{"formula": "Pb8SSe3Te4", "sg": "R-3m, rhombohedral", "xc": "DFT-r2SCAN", "theoretical lowest direct band-gap energy E_dir [eV]": 0.827}
{"formula": "In3BN4", "sg": "P-43m, cubic", "xc": "DFT-HSE06", "theoretical lowest direct band-gap energy E_dir [eV]": 1.397, "Hill-averaged shear modulus GH [GPa]": 88.79, "VRH-averaged elastic modulus E [GPa]": 229.2, "elastic stiffness c11 [GPa]": 264.4, "elastic stiffness c12 [GPa]": 141.9, "elastic stiffness c44 [GPa]": 113.9}
{"formula": "thallium copper sulfide (TlCu3S2)", "sg": "P-3m1, trigonal", "xc": "revTPSS", "theoretical lowest direct band-gap energy E_dir [eV]": 0.777}
{"formula": "pyrochlore Lu2Ti2O7", "case": "biaxially strained by -0.5% in the (001) plane", "xc": "DD-RSH-CAM+SOC", "theoretical lowest direct band-gap energy E_dir [eV]": 5.500}
{"formula": "rubidium yttrium sulfide (RbYS2)", "sg": "P63/mmc, hexagonal", "xc": "DFT-HSE06", "theoretical lowest direct band-gap energy E_dir [eV]": 4.043}
{"formula": "PbZn3S4", "sg": "P-43m", "xc": "GLLB-SC", "theoretical lowest direct band-gap energy E_dir [eV]": 2.628}
{"formula": "In5GaN6", "sg": "C222", "xc": "PBE0", "theoretical lowest direct band-gap energy E_dir [eV]": 1.345}
{"formula": "ordered BaS0.5Te0.5", "sg": "R3m, rhombohedral", "xc": "DFT-r2SCAN", "theoretical lowest direct band-gap energy E_dir [eV]": 2.792}